DFT results

A (21-31) slab of thorium digermanide [P6/mmm, #191] was studied in r2SCAN+rVV10 (remark: perhaps lowered by a distortion), where its surface energy equals 0.87 J/m2. Within DFT (r2SCAN), the (001) surface of CsIr2Sn2 [I4/mmm] is found to have a surface energy of 0.29 J/m2. Within r2SCAN+D4, a (0001) slab of BiAlO3 [R-3, #148] is found to have an ionization potential of 4.74 eV. Within DFT (r2SCAN), Pb2BiF7 [Imm2] is found to have a volume of 15.5 Å³/atom. Within HSE06 with PBEsol spin-orbit shift, niobium-doped WSe2 with a dopant concentration of 10^20.6 cm⁻³, annealed at 425 °C after growth at 1100 °C, an anion share of 0.3 and a hydrogen partial pressure of 10^−3.5 bar is found to have an acceptor level of 0.139 eV. Within r2SCAN+rVV10, Sr4AsCl5 [Immm, #71] is found to have a volume of 30.4 Å³/atom. In the lab, HgGa2Se4 (I-4) shows a density of 6.18 g/cm³ (defect chalcopyrite). defect chalcopyrite HgGa2Se4 [I-4] was studied in optB86b-vdW, where its density equals 6.00 g/cm³ and its energy above competing phases equals -24 meV/atom. Within r2SCAN+rVV10, BaCd [Pm-3m, #221] is found to have a density of 5.61 g/cm³, an energy above competing phases of -24 meV/atom, a cohesive energy of 2.12 eV/atom and a states at Fermi level of 0.69 per eV per atom. GaAs with 1 Te added and 3 As removed (q = −1, structure 480523) was studied in PBEsol, where its energy from the start equals -0.54 eV. ThUNi2Sn2 [P-4m2] was studied in DFT (r2SCAN), where its density equals 10.04 g/cm³, its energy above competing phases equals -5 meV/atom and its cohesive energy equals 5.09 eV/atom. A neutral vacant Si site (Va_{Si}) in LiSi8BO18 [P1, #1] was studied in DFT (r2SCAN), where its change of the net moment by a vacancy equals 0.00 μB. CaAl2ThO6 [P2_1/m, #11] was studied in DFT (r2SCAN), where its density equals 6.67 g/cm³, its energy above competing phases equals 28 meV/atom and its cohesive energy equals 6.78 eV/atom.